{"formula": "Pt₂TlSe₃", "sg": "P3̄m1, No. 164", "xc": "r2SCAN+rVV10", "formation energy per atom [eV per atom]": -0.50}
{"formula": "CoLi₂O₂", "sg": "P3̄m1, No. 164", "xc": "DFT (r2SCAN)", "formation energy per atom [eV per atom]": -1.62}
{"formula": "Zn₄Mg₇SrO₁₂", "sg": "P3m1, No. 156", "xc": "r2SCANh", "formation energy per atom [eV per atom]": -2.41}
{"formula": "ThNi2", "sg": "P6/mmm", "xc": "DFT-PBEsol", "formation energy per atom [eV per atom]": -0.40}
{"formula": "Ga₃NiZr₂", "sg": "Cm, No. 8", "xc": "DFT (r2SCAN)", "formation energy per atom [eV per atom]": -0.65}
{"formula": "FeHg₈Ag₈Sb₇Se₁₆", "sg": "P1, No. 1", "xc": "r2SCAN+rVV10", "formation energy per atom [eV per atom]": -0.14}
{"formula": "HgLa₃O₂", "sg": "P4mm, No. 99", "xc": "DFT (r2SCAN)", "formation energy per atom [eV per atom]": -2.21}
{"formula": "Chevrel-phase Mo₆DySe₈", "xc": "DFT (r2SCAN)", "formation energy per atom [eV per atom]": -0.84}
{"formula": "SnRh₅", "sg": "Cmmm, No. 65", "xc": "DFT (r2SCAN)", "formation energy per atom [eV per atom]": -0.15}
{"formula": "CaPdTeO6", "sg": "P-31c", "xc": "r2SCANh", "formation energy per atom [eV per atom]": -1.50}
{"formula": "VNb₂C₂", "sg": "R3̄m, No. 166", "xc": "DFT (r2SCAN)", "formation energy per atom [eV per atom]": -0.56}
{"formula": "Ni₇ZnMg₂₄O₃₂", "sg": "Pm3̄m, No. 221", "xc": "r2SCAN+U", "formation energy per atom [eV per atom]": -2.62}
{"formula": "Bi₂SrTe₄", "sg": "R3̄m, No. 166", "xc": "hybrid DFT (HSE06)", "formation energy per atom [eV per atom]": -0.71}
{"formula": "ScKS₂", "sg": "R3̄m, No. 166", "xc": "DFT (r2SCAN)", "formation energy per atom [eV per atom]": -2.04}
{"formula": "Cu₁₆Si₈PoSe₁₆S₇", "sg": "Pm, No. 6", "xc": "r2SCANh", "formation energy per atom [eV per atom]": -0.42}
{"formula": "FeUB₄", "sg": "Pbam, No. 55", "xc": "r2SCAN+rVV10", "formation energy per atom [eV per atom]": -0.50}
{"formula": "TeO₃ (tellurium trioxide)", "sg": "R3̄c, No. 167", "experiment": "formation enthalpy -348 kJ/mol (298 K)", "xc": "r2SCAN+rVV10", "formation energy per atom [eV per atom]": -1.01}
{"formula": "ThSbSe", "sg": "P4/nmm", "xc": "DFT (r2SCAN)", "formation energy per atom [eV per atom]": -1.45}
{"formula": "barytocalcite barium calcium carbonate", "xc": "r2SCAN+rVV10", "formation energy per atom [eV per atom]": -2.49}
{"formula": "NaGaP", "sg": "C2/m", "xc": "DFT (r2SCAN)", "formation energy per atom [eV per atom]": -0.50}
{"formula": "beta-cadmium diphosphide", "xc": "DFT (r2SCAN)", "formation energy per atom [eV per atom]": -0.20}
{"formula": "SrAl4O7", "sg": "C2/c", "xc": "r2SCAN+rVV10", "formation energy per atom [eV per atom]": -3.35}
{"formula": "Sr₂B₂O₅ (strontium pyroborate)", "sg": "P2₁/c, No. 14", "xc": "DFT (r2SCAN)", "formation energy per atom [eV per atom]": -3.03}
{"formula": "SrTeO4", "sg": "Pbcn", "xc": "hybrid DFT (HSE06)", "formation energy per atom [eV per atom]": -1.82}